DFT results

Ru(EtCp)2 adsorbed on Ru(0001) precovered with 5.0 H per nm², A = 1.59 nm² | rev-vdW-DF2 (remark: the search may have missed a lower arrangement of the layer) | shortest C-Ru distance (adsorbate C, surface Ru): 2.32 angstrom | shortest H-Ru distance (adsorbate H, surface Ru): 1.94 angstrom | longest carbon-carbon bond length in the adsorbate: 1.53 angstrom | longest Ru-C bond length in the adsorbate: 2.22 angstrom | intramolecular C–H bond length of the adsorbed species: 1.15 angstrom